## Tl2FeGaSe4 (Cm)
r2SCAN+rVV10 results
theoretical VBM–CBM gap: 1.04 eV